Simulation summary

Task: estimate the GGA-PBEsol result for a Ga substitutional on In next to an In-site vacancy (Ga_In–V_In) in c-In₂O₃ (in the lowest-energy configuration along its migration path) (remark: a rival form or path lies close; not checked against measurements).
Answer: ΔV_rel (q = -3, EF = EV) -2.7 Å3 and relaxation volume (charge state -3, electron reservoir at the CBM) -18.6 Å3

Q: What does r²SCAN give for Au in an interstitial position (Auᵢ) in monoclinic O₂Zr (in the lowest-energy configuration along its migration path) (remark: a rival form or path lies close; not checked against measurements)?
A: The ΔV_rel (q = +3, EF = EV) is 14.3 Å3 and the relaxation volume (charge state +3, electron reservoir at the CBM) is 14.6 Å3.

Task: estimate the GGA-PBEsol result for Ge on Si's site next to a vacancy of Si in 4H-SiC (P63mc) (in the lowest form on its migration path) (remark: a rival form or path lies close; the pair may not be bound; not checked against measurements).
Answer: relaxation volume ΔV_rel of the 0 charge state -6.6 Å3

Task: estimate the GGA-PBEsol result for Ta in an interstitial position (Taᵢ) in ferroelectric orthorhombic HfO₂ (in the lowest-energy configuration along its migration path) (remark: depends on the cell's size; a rival form or path lies close; not checked against measurements).
Answer: ΔV_rel (q = +2, EF = EV) 17.5 Å3 and relaxation volume (charge state +2, electron reservoir at the CBM) 21.2 Å3

Task: estimate the DD-r2SCAN result for substitutional Al (Al_Ge) in Ge (lowest-energy configuration for each charge state).
Answer: ΔV_rel (q = -1, EF = EV) 2.5 Å3, relaxation volume (charge state -1, electron reservoir at the CBM) -5.2 Å3, dE_f/dε_∥ ((001) biaxial strain, tension positive, charge state -1, EF = E_VBM) -15 meV/% and dE_f/dε (uniaxial stress ∥ [110], tensile ε > 0, q = -1, EF = E_VBM) -7 meV/%

Task: estimate the r²SCAN result for H in an interstitial position next to interstitial N (Hᵢ–Nᵢ) in AlN (lowest-energy configuration for each charge state) (remark: not checked against measurements).
Answer: ΔV_rel (q = -2, EF = EV) 13.1 Å3, relaxation volume (charge state -2, electron reservoir at the CBM) -0.4 Å3, dE_f/dε_∥ ((001) biaxial strain, tension positive, charge state -2, EF = E_VBM) -478 meV/%, lowest slope of formation energy vs. tensile strain among defect orientations, uniaxial stress along [100], charge -2, Fermi level at the valence band maximum -170 meV/% and formation energy change per unit tensile strain under [100] uniaxial stress, highest value over orientations, q = -2, EF at the valence band maximum -170 meV/%

Q: What does HSE give for interstitial Ir in diamond cubic Si (Fd-3m) (in its lowest form at each charge)?
A: The ΔV_rel (q = -1, EF = EV) is 8.1 Å3, the relaxation volume (charge state -1, electron reservoir at the CBM) is 11.0 Å3, the dE_f/dε_∥ ((001) biaxial strain, tension positive, charge state -1, EF = E_VBM) is -62 meV/% and the dE_f/dε (uniaxial stress ∥ [110], tensile ε > 0, q = -1, EF = E_VBM) is -29 meV/%.

Task: estimate the r²SCAN result for a Bi substitutional on Hf (Bi_Hf) in hafnon (HfO₄Si) (lowest-energy configuration for each charge state) (remark: not checked against measurements).
Answer: relaxation volume ΔV_rel of the 0 charge state 8.7 Å3

Q: What does r²SCAN give for Al vacancy in CuAl2 (I4/mcm)?
A: The relaxation volume V_rel calculated with a supercell of 96 lattice sites is -3.2 Å3.

Q: What does RPBE give for substitutional Ta (Ta_Ir) in Ir (remark: the same calculation in PBEsol missed its lab check)?
A: The defect relaxation volume is 3.0 Å3, the formation energy sensitivity to equibiaxial tensile strain in the (111) plane, ∂E_form/∂ε is -92 meV/% and the dE_f/dε (uniaxial stress ∥ [100], tensile ε > 0) is -27 meV/%.

Q: What does RPBE give for substitutional In (In_Co) in hcp Co (remark: this method missed its lab check)?
A: The defect relaxation volume is 9.3 Å3, the formation energy sensitivity to equibiaxial tensile strain in the (001) plane, ∂E_form/∂ε is -153 meV/% and the dE_f/dε (uniaxial stress ∥ [100], tensile ε > 0) is -43 meV/%.

Q: What does DD-r2SCAN give for substitutional B next to H in an interstitial position (B_C–Hᵢ) in cubic diamond (C) (lowest-energy configuration for each charge state) (remark: the pair may not be bound)?
A: The ΔV_rel (q = -2, EF = EV) is 7.4 Å3, the relaxation volume (charge state -2, electron reservoir at the CBM) is 5.6 Å3, the biaxial strain coefficient of the defect formation energy ((001) plane, tensile positive), lowest value over all orientations, charge state -2, Fermi energy at the valence-band edge is -401 meV/%, the largest (most positive) strain derivative of the formation energy among defect orientations, (001) biaxial tension, charge state -2, Fermi level at the valence band maximum is -355 meV/%, the lowest slope of formation energy vs. tensile strain among defect orientations, uniaxial stress along [110], charge -2, Fermi level at the valence band maximum is -336 meV/% and the formation energy change per unit tensile strain under [110] uniaxial stress, highest value over orientations, q = -2, EF at the valence band maximum is -57 meV/%.